Within DFT-r2SCAN, TiSnSe [P3m1] is found to have a density of states within about 0.2 eV of the Fermi level of 0.559 states/eV per atom and a mean Fermi velocity of 4.452 10⁵ m/s.
Within DFT-PBE, B2 cobalt monoaluminide (+2.25% [001] uniaxial strain, lateral dimensions fixed) is found to have a density of states within about 0.2 eV of the Fermi level of 0.428 states/eV per atom.
VW2 [Fmmm] (-1.6% biaxial strain in the (001) plane) was studied in DFT-PBEsol, where its density of states within about 0.2 eV of the Fermi level equals 0.533 states/eV per atom, its mean Fermi velocity equals 6.584 10⁵ m/s, its energy relative to the unstrained cell equals 11.73 meV/atom and its mean in-plane stress, positive in tension equals -8.215 GPa.
Within DFT-PBE, Ta4Al3Ru [Im-3m] is found to have a density of states within about 0.2 eV of the Fermi level of 0.922 states/eV per atom.
Within DFT-PBE, orthorhombic Ni$_3$Sb (+2% uniaxial strain parallel to [001]) is found to have a density of states within about 0.2 eV of the Fermi level of 0.769 states/eV per atom, an energy relative to the unstrained cell of 2.080 meV/atom and a uniaxial stress, positive in tension of 2.555 GPa.
orthorhombic TiNbO$_4$ [Cmmm, No. 65] (+3% [001] uniaxial strain, lateral dimensions fixed) was studied in DFT-PBEsol, where its density of states within about 0.2 eV of the Fermi level equals 0.657 states/eV per atom.
Within DFT-r2SCAN, cubic elemental manganese (Mn) [Im-3m, No. 229] is found to have a density of states within about 0.2 eV of the Fermi level of 1.928 states/eV per atom, a mean Fermi velocity of 2.404 10⁵ m/s, a spin polarisation near the Fermi level of 77.35 %, an elastic constant C11 of 103.6 GPa, an elastic constant C12 of 344.0 GPa and an elastic constant C44 of 140.6 GPa.
θ-CuGa$_2$ was studied in DFT (LDA), where its density of states within about 0.2 eV of the Fermi level equals 0.241 states/eV per atom and its mean Fermi velocity equals 11.50 10⁵ m/s.
trigonal NbWS$_2$Se$_2$ [P3m1, No. 156] ((0001) biaxial strain, ε$_∥$ = -2.4%, ε$_⊥$ = 0) was studied in DFT-PBE, where its density of states within about 0.2 eV of the Fermi level equals 0.453 states/eV per atom.
hexagonal quicksilver (Hg) [P6/mmm, No. 191] (+1.6% uniaxial strain parallel to [0001]) was studied in WC (remark: doubtful), where its density of states within about 0.2 eV of the Fermi level equals 0.188 states/eV per atom.
monoclinic Ti$_3$Cr$_2$N$_5$ [C2/m, No. 12] ((010) biaxial strain, ε$_∥$ = +1.6%, ε$_⊥$ = 0) was studied in DFT-PBEsol, where its density of states within about 0.2 eV of the Fermi level equals 0.416 states/eV per atom, its spin polarisation near the Fermi level equals -6.41 %, its largest spin moment on one atom equals 1.932 μB, its energy relative to the unstrained cell equals 9.373 meV/atom and its mean in-plane stress, positive in tension equals 10.36 GPa.
In the lab, ZrC (Fm-3m) shows a shear modulus of 164.5 GPa, a Young's modulus of 400 GPa (B1), a C11 of 472 GPa (single crystal, 298 K, carbon-deficient, ZrC0.89 to ZrC0.94) and a C12 of 98.7 GPa (single crystal, 298 K, carbon-deficient, ZrC0.89 to ZrC0.94). rock-salt ZrC [Fm-3m] was studied in DFT-PBE, where its density of states within about 0.2 eV of the Fermi level equals 0.153 states/eV per atom, its mean Fermi velocity equals 5.581 10⁵ m/s, its shear modulus (Hill average) equals 162.8 GPa, its Young's modulus (Hill average) equals 392.8 GPa, its elastic constant C11 equals 461.4 GPa and its elastic constant C12 equals 103.8 GPa.
C15 MgCu$_2$ (at a pressure of 5 GPa) was studied in DFT-PBE, where its density of states within about 0.2 eV of the Fermi level equals 0.406 states/eV per atom.
Within DFT-PBEsol, Heusler TiCo$_2$Sn (+2% uniaxial strain parallel to [110]) (remark: doubtful) is found to have a density of states within about 0.2 eV of the Fermi level of 0.420 states/eV per atom and a spin polarisation near the Fermi level of 35.05 %.
cubic NaAu$_2$ [Fd-3m, No. 227] was studied in DFT-PBE, where its density of states within about 0.2 eV of the Fermi level equals 0.243 states/eV per atom.
Within DFT (LDA), cubic tellurium (Te) [Pm-3m, No. 221] is found to have a density of states within about 0.2 eV of the Fermi level of 0.545 states/eV per atom and a mean Fermi velocity of 16.12 10⁵ m/s.